rev-vdW-DF2 predicts that Ru(CO)4 adsorbed on the (100) facet of RuAl with Al as the terminating layer has a shortest bond from adsorbate Ru to surface Al of 2.76 Å, a shortest bond from adsorbate C to surface Al of 2.10 Å, a longest Ru-C bond length within the adsorbate of 2.06 Å and a longest C-O bond length within the adsorbate of 1.18 Å.